First-principles data

diamond cubic Si (space group Fd-3m), interstitial Si, in its lowest form at each charge / hybrid DFT (HSE06) / V$_{rel}$ (q = 0) 12.5 Å3 / biaxial strain coefficient of the defect formation energy ((001) plane, tensile positive), lowest value over all orientations, charge state 0 -125 meV/% / max. slope of formation energy vs. (001) biaxial tensile strain across orientational variants of the defect, charge 0 -81 meV/% / dE_f/dε for uniaxial stress ∥ [110] (ε > 0 in tension, q = 0, min. over orientations) -117 meV/% / maximum ∂E$_{form}$/∂ε over orientations, uniaxial tension along [110] with lateral relaxation, charge state 0 0 meV/%
β-Si3N4 (space group P63/m), Sb on N's site, in its lowest form at each charge / DD-r2SCAN (remark: not checked against measurements) / trace of the relaxation volume tensor for q = +2, E$_F$ at the VBM 20.1 Å3 / relaxation volume at charge +2, Fermi level at the bottom of the conduction band 24.6 Å3 / dΔE_f/dε for (001) in-plane biaxial strain (positive in tension), q = +2, ε$_F$ = 0 at the VBM -882 meV/% / linear coefficient of E$_f$(ε) for uniaxial stress in the [100] direction, ε > 0 in tension, charge state +2, ε$_F$ at the VBM -254 meV/%
zinc-blende SiGe, $\mathrm{B_{Ge}}$-$\mathrm{H_{i}}$, alloy with ordered site occupancies, energetically preferred defect structure taken separately for each charge / hybrid DFT (HSE06) (remark: the pair may not be bound; not checked against measurements) / trace of the relaxation volume tensor for q = -2, E$_F$ at the VBM -19.8 Å3 / relaxation volume at charge -2, Fermi level at the bottom of the conduction band -14.2 Å3 / (dE_f/dε_∥)_min over orientations, (001) biaxial strain, tension positive, q = -2, E$_F$ = E$_{VBM}$ 122 meV/% / maximum dE_f/dε over defect orientations for biaxial tensile strain in the (001) plane, q = -2, E$_F$ at the VBM 143 meV/% / strain sensitivity of the defect formation energy under [110] uniaxial tensile stress, signed minimum over orientations (q = -2, Fermi level at VBM) 56 meV/% / max ∂E$_{form}$/∂ε for [110] uniaxial stress, tension positive, maximum taken over orientations, charge state q = -2, ε$_F$ = VBM 70 meV/%
aluminum, $\mathrm{Mg_{Al}}$-$\mathrm{Vac_{Al}}$, lowest-energy state along the hop path / RPBE (remark: a rival form or path lies close; the same calculation in PBEsol missed its lab check) / relaxation volume ΔV$_{rel}$ 0.9 Å3
sinoite (disilicon dinitride oxide), $\mathrm{Mg_{i}}$ center, lowest-energy state along the hop path / DFT-PBEsol (remark: not checked against measurements) / trace of the relaxation volume tensor for q = +2, E$_F$ at the VBM -14.0 Å3 / relaxation volume at charge +2, Fermi level at the bottom of the conduction band 6.8 Å3
rock-salt zirconium nitride, $\mathrm{O_{i}}$ center, lowest-energy state along the hop path / DFT (r2SCAN) (remark: not checked against measurements) / relaxation volume ΔV$_{rel}$ 11.1 Å3
cobalt monosilicide (space group P2$_1$3, cubic), interstitial C diffusion, rate-limiting transition state for 3D diffusion, C with 2 Co and 2 Si neighbors / DFT (r2SCAN) (remark: rough, from a coarse k-mesh) / relaxation volume ΔV$_{rel}$ 11.2 Å3
YAl$_2$ (space group Fd$\bar{3}$m, cubic), chlorine displaced off-center from the aluminum lattice site / DFT (r2SCAN) / relaxation volume in a 192-site supercell 10.4 Å3 / nearest defect atom–Al distance 2.49 Å / Δr(Cl), displacement of the defect atom from the site centre 0.89 Å / net atomic charge of the Cl defect atom from Bader analysis -1.05 e